Calculated properties

- NaHgSbTe4 (I-4): r²SCAN (remark: without LO-TO splitting) top zone-centre optical mode 196 cm^-1
- Y2SSe2 (No. 12): r²SCAN (remark: without LO-TO splitting) top zone-centre optical mode 266 cm^-1